DFT results

crystal & symmetry & method & magnetic moment per atom [μB per atom] \\
\hline
Rb$_{4}$MoS$_{4}$ & #215 & optB88-vdW & 0.22 \\